DFT results

Within LAK on r²SCAN geometries, a Ga atom (bonded to 4 O at 1.82 to 1.90 Å) in amorphous phase of InGaZnO4 (3 K/ps quench) (defect-free, quenched sample 5) (remark: such values missed their lab check; a learned potential made the glass) is found to have a quadrupole coupling C_Q of ⁷¹Ga of 18.5 MHz.
A Ga atom (bonded to 4 O; 3.74 Å from the defect) at an O vacancy (charge +2; the missing O was bonded to 4 In; nearest metals In at 2.3 Å, In at 2.3 Å, In at 2.5 Å, In at 3.0 Å and In at 3.2 Å) in amorphous ternary oxide containing indium and gallium in a mole ratio of 3 to 1 was studied in HSE06 on r²SCAN geometries (remark: such values missed their lab check; a learned potential made the glass; includes a lasting rearrangement of the glass), where its quadrupole coupling C_Q of ⁷¹Ga equals 13.8 MHz.
Within HSE06 on r²SCAN geometries, a Ga atom (neighbours O at 1.83, 1.85, 1.97 and 2.23 Å; H at 1.56 Å; nearest metal Zn at 3.02 Å; 1.56 Å from the defect) at an O vacancy holding two H (charge 0; as two H on metals; the missing O was bonded to 2 Ga and 1 Zn; nearest metals Ga at 1.9 Å, Ga at 2.0 Å, Zn at 2.2 Å, Ga at 3.1 Å and Ga at 3.2 Å) in amorphous oxide with a metal composition of In:Ga:Zn = 1:3:2 (remark: such values missed their lab check; a learned potential made the glass) is found to have a quadrupole coupling C_Q of ⁷¹Ga of 26.9 MHz and a field-gradient asymmetry η of 0.78.
A Ga atom (bonded to 4 O; 3.84 Å from the defect) at interstitial H (charge -1; as H on metal; nearest metals Zn at 1.6 Å, In at 1.9 Å, Ga at 2.8 Å, In at 2.9 Å and In at 2.9 Å) in amorphous oxide with a metal composition of In:Ga:Zn = 1:2:1 was studied in DFT-r2SCAN (remark: such values missed their lab check; a learned potential made the glass; usually not the lowest form at this charge), where its quadrupole coupling C_Q of ⁷¹Ga equals 18.3 MHz and its field-gradient asymmetry η equals 0.48.
A Ga atom (bonded to 4 O; 3.68 Å from the defect) at interstitial H (charge -1; as a hydroxyl; nearest metals Zn at 2.4 Å, Zn at 2.6 Å, In at 2.7 Å, In at 2.7 Å and Zn at 2.8 Å) in amorphous oxide with a metal composition of In:Ga:Zn = 2:1:3 was studied in DFT-r2SCAN (remark: such values missed their lab check; a learned potential made the glass; it may ionize in a larger cell; metals trap two of the electrons, and in HSE06 such forms are almost never as stable as charge +1; includes a lasting rearrangement of the glass), where its quadrupole coupling C_Q of ⁷¹Ga equals 20.5 MHz and its field-gradient asymmetry η equals 0.26.
Within HSE06 on r²SCAN geometries, a Ga atom (with a share of the trapped electrons; neighbours O at 1.88, 1.94 and 1.95 Å; nearest metal Ga at 2.43 Å; 3.97 Å from the defect) at interstitial H (charge -1; as a hydroxyl; nearest metals Ga at 2.4 Å, Ga at 2.4 Å, Ga at 2.5 Å, Ga at 2.8 Å and Ga at 3.2 Å) in non-crystalline Ga2O3 (remark: such values missed their lab check; a learned potential made the glass; metals trap two of the electrons, and in HSE06 such forms are almost never as stable as charge +1; includes a lasting rearrangement of the glass) is found to have a quadrupole coupling C_Q of ⁷¹Ga of -27.9 MHz and a field-gradient asymmetry η of 0.53.
A Ga atom (bonded to 4 O; 3.52 Å from the defect) at interstitial H (charge +1; as a hydroxyl; nearest metals Ga at 2.3 Å, In at 2.4 Å, Ga at 2.5 Å, Ga at 2.8 Å and In at 3.0 Å) in amorphous oxide with a metal composition of In:Ga:Zn = 2:1:1 was studied in LAK on r²SCAN geometries (remark: such values missed their lab check; a learned potential made the glass), where its quadrupole coupling C_Q of ⁷¹Ga equals -20.3 MHz.
A Ga atom (bonded to 5 O; to 4 O without the defect; 3.24 Å from the defect) at an O vacancy (charge +2; the missing O was bonded to 3 Ga; nearest metals Ga at 2.0 Å, Ga at 2.2 Å, Ga at 2.3 Å, Ga at 3.2 Å and Ga at 3.9 Å) in amorphous ternary oxide containing indium and gallium in a mole ratio of 1 to 5 was studied in DFT-r2SCAN (remark: such values missed their lab check; a learned potential made the glass; the sign means little, as η is near 1), where its quadrupole coupling C_Q of ⁷¹Ga equals -18.6 MHz and its field-gradient asymmetry η equals 0.93.
A Ga atom (bonded to 4 O; 2.95 Å from the defect) at an O vacancy holding two H (charge +2; as one H on metal and a hydroxyl; the missing O was bonded to 1 In and 2 Ga; nearest metals Ga at 1.6 Å, In at 2.1 Å, Ga at 2.7 Å, Ga at 3.0 Å and In at 3.2 Å) in amorphous ternary oxide containing indium and gallium in a mole ratio of 1 to 1 was studied in HSE06 on r²SCAN geometries (remark: such values missed their lab check; a learned potential made the glass), where its quadrupole coupling C_Q of ⁷¹Ga equals 9.1 MHz.
Within HSE06 on r²SCAN geometries, a Ga atom (with a share of the trapped electrons; neighbours O at 1.86, 1.91 and 1.92 Å; nearest metal Ga at 2.40 Å; 3.16 Å from the defect) at interstitial H (charge -1; as a hydroxyl; nearest metals Zn at 2.5 Å, Ga at 2.5 Å, Ga at 2.6 Å, Ga at 2.8 Å and Ga at 3.2 Å) in amorphous oxide with a metal composition of In:Ga:Zn = 2:3:1 (remark: such values missed their lab check; a learned potential made the glass; metals trap two of the electrons, and in HSE06 such forms are almost never as stable as charge +1) is found to have a quadrupole coupling C_Q of ⁷¹Ga of -27.6 MHz and a field-gradient asymmetry η of 0.17.
Within DFT-r2SCAN, a Ga atom (neighbours O at 1.83, 1.85 and 1.86 Å; H at 1.70 Å; nearest metal Ga at 2.99 Å; 1.7 Å from the defect) at an O vacancy holding one H (charge +1; as H on metal; the missing O was bonded to 1 In and 2 Ga; nearest metals Ga at 1.7 Å, Ga at 1.9 Å, In at 2.2 Å, Ga at 3.4 Å and In at 3.4 Å) in amorphous oxide with a metal composition of In:Ga:Zn = 1:4:1 (remark: such values missed their lab check; a learned potential made the glass) is found to have a quadrupole coupling C_Q of ⁷¹Ga of -25.8 MHz and a field-gradient asymmetry η of 0.70.
Within LAK on r²SCAN geometries, a Ga atom (neighbours O at 1.91, 1.93, 1.93, 1.96 and 1.97 Å; nearest metal Zn at 2.77 Å; 3.17 Å from the defect) at interstitial H (charge +1; as a hydroxyl; nearest metals Zn at 2.5 Å, Zn at 2.5 Å, Zn at 2.7 Å, Zn at 2.9 Å and Zn at 3.2 Å) in amorphous ternary oxide containing gallium and zinc in a mole ratio of 1 to 2 (remark: such values missed their lab check; a learned potential made the glass; includes a lasting rearrangement of the glass) is found to have a quadrupole coupling C_Q of ⁷¹Ga of 18.3 MHz and a field-gradient asymmetry η of 0.79.
Within HSE06 on r²SCAN geometries, a Ga atom (bonded to 4 O; 2.76 Å from the defect) at an O vacancy (charge +2; the missing O was bonded to 3 Ga; nearest metals Ga at 2.2 Å, Ga at 2.2 Å, Ga at 2.8 Å, Ga at 3.3 Å and Zn at 3.4 Å) in amorphous ternary oxide containing gallium and zinc in a mole ratio of 2 to 1 (remark: such values missed their lab check; a learned potential made the glass; includes a lasting rearrangement of the glass) is found to have a quadrupole coupling C_Q of ⁷¹Ga of 39.0 MHz.
A Ga atom (bonded to 4 O; 3.09 Å from the defect) at an O vacancy holding one H (charge -1; as H on metal; the missing O was bonded to 2 Ga and 2 Zn; nearest metals Ga at 1.3 Å, Zn at 1.8 Å, Zn at 2.1 Å, Zn at 3.2 Å and Zn at 3.4 Å) in amorphous Ga-Zn oxide (Ga:Zn = 1:1) was studied in DFT-r2SCAN (remark: such values missed their lab check; a learned potential made the glass; metals trap two of the electrons, and in HSE06 such forms are almost never as stable as charge +1), where its quadrupole coupling C_Q of ⁷¹Ga equals -13.8 MHz and its field-gradient asymmetry η equals 0.41.
Within HSE06 on r²SCAN geometries, a Ga atom (bonded to 4 O; 2.65 Å from the defect) at interstitial H (charge +1; as a hydroxyl; nearest metals Ga at 2.3 Å, Zn at 2.5 Å, In at 2.5 Å, Ga at 2.6 Å and Zn at 2.9 Å) in amorphous oxide with a metal composition of In:Ga:Zn = 2:1:2 (remark: such values missed their lab check; a learned potential made the glass) is found to have a quadrupole coupling C_Q of ⁷¹Ga of 18.6 MHz.
A Ga atom (bonded to 4 O at 1.83 to 1.98 Å) in amorphous ternary oxide containing indium and gallium in a mole ratio of 1 to 2 (defect-free, quenched sample 2) was studied in DFT-r2SCAN (remark: such values missed their lab check; a learned potential made the glass), where its quadrupole coupling C_Q of ⁷¹Ga equals 28.1 MHz and its field-gradient asymmetry η equals 0.26.
Within HSE06 on r²SCAN geometries, a Ga atom (bonded to 4 O; 3.97 Å from the defect) at interstitial H (charge +1; as a hydroxyl; nearest metals Zn at 2.5 Å, Zn at 2.5 Å, Zn at 2.5 Å, In at 2.6 Å and Zn at 3.1 Å) in amorphous oxide with a metal composition of In:Ga:Zn = 1:3:6 (remark: such values missed their lab check; a learned potential made the glass; the sign means little, as η is near 1) is found to have a quadrupole coupling C_Q of ⁷¹Ga of -17.2 MHz.
Within LAK on r²SCAN geometries, a Ga atom (neighbours O at 1.89, 1.91, 1.98 and 2.11 Å; H at 1.61 Å; nearest metal In at 2.99 Å; 1.61 Å from the defect) at an O vacancy holding one H (charge -1; as H on metal; the missing O was bonded to 1 Ga and 2 Zn; nearest metals In at 1.6 Å, In at 1.8 Å, Zn at 1.9 Å, Zn at 3.5 Å and In at 3.6 Å) in amorphous oxide with a metal composition of In:Ga:Zn = 5:1:3 (remark: such values missed their lab check; a learned potential made the glass; it may ionize in a larger cell; metals trap two of the electrons, and in HSE06 such forms are almost never as stable as charge +1) is found to have a quadrupole coupling C_Q of ⁷¹Ga of 10.6 MHz and a field-gradient asymmetry η of 0.83.
A Ga atom (bonded to 4 O at 1.83 to 1.89 Å) in amorphous oxide with a metal composition of In:Ga:Zn = 2:2:1 (defect-free, quenched sample 6) was studied in DFT-r2SCAN (remark: such values missed their lab check; a learned potential made the glass), where its quadrupole coupling C_Q of ⁷¹Ga equals -11.6 MHz and its field-gradient asymmetry η equals 0.52.
A Ga atom (bonded to 4 O at 1.80 to 1.87 Å) in amorphous In-Ga-Zn oxide (In:Ga:Zn = 1:1:2) (defect-free, quenched sample 2) was studied in r²SCAN with semicore states (remark: such values missed their lab check; a learned potential made the glass; the sign means little, as η is near 1), where its quadrupole coupling C_Q of ⁷¹Ga equals 14.6 MHz.